How well do first-principles methods describe C15b MgCu4Sn?

Lattice constant a
- calculated, PBE: 7.089 Å
- calculated, PBEsol: 6.971 Å
- calculated, r2SCAN: 6.99 Å
- lab: 7.044 Å (cubic, ordered Cu2Mg (C15) type, X-ray diffraction)